DFT results

Zn2SnO4 (P4122) doped to 3.1×10²¹ cm⁻³ with W on the Zn sublattice (12.5% of sites), neutral dopant in a periodic supercell, site coordinated by 6 O, undoped r2SCAN lattice parameters, site symmetry 2, without SOC by TASK on r2SCAN geometries (remark: not checked against measurements; the valence band edge is ill-defined) => calculated mean energy of the majority-spin W d level in the gap above the valence band edge 2.59 eV, calculated bottom of the W d level in the majority-spin channel within the bandgap, relative to the valence band maximum 2.17 eV, calculated upper edge of the majority-spin tungsten d level in the band gap above the valence-band maximum 2.81 eV, filling of the majority-spin W d level in the gap 100 %, PDOS weight on W of the majority-spin W-d in-gap state 78 %